Calculated properties

Crystal & Symmetry & Theory & ΔH$_f$ [eV atom⁻¹] \\
\hline
Al6 Au1 Si4 Tb2 & R-3m, rhombohedral & DFT (r2SCAN) & -0.45 \\
CoGeAs & P21/c & DFT (r2SCAN) & -0.11 \\
K2 Pa1 Pb1 S4 & P2/m, monoclinic & r2SCAN+rVV10 & -1.52 \\
C$_{18}$H$_{19}$BrO$_2$ & P2$_1$, monoclinic & r2SCAN+rVV10 & -0.13 \\
B2 Fe5 Ni3 Y2 & P6mm, hexagonal & DFT (r2SCAN) & -0.29 \\
Ir1 La2 Zn1 & Amm2, orthorhombic & DFT (r2SCAN) & -0.57 \\
Ir2 Si1 Sr2 & C2/c, monoclinic & DFT (r2SCAN) & -0.63 \\
TaOI2Br & C2/m & r2SCAN+rVV10 & -1.39 \\
Ba1 Ce4 S8 & C2/m, monoclinic & r2SCAN+rVV10 & -2.15 \\
La2NiGaO6 & P21/c & r2SCAN+U & -2.74 \\
SrSnF6 & R-3 & DFT (r2SCAN) & -3.32 \\
Al2 Hg1 Se1 Te3 & P1, triclinic & r2SCAN+rVV10 & -0.54 \\
Cs2 F12 Mg1 V3 & C2/m, monoclinic & r2SCAN+U & -3.32 \\
Mg2 Sc1 Y1 & P4/mmm, tetragonal & DFT (r2SCAN) & -0.06 \\
As2 Ni4 Ti1 & P4$_2$/mnm, tetragonal & DFT (r2SCAN) & -0.43 \\
Rb2 Te3 U1 & C2/m, monoclinic & r2SCAN+rVV10 & -1.21 \\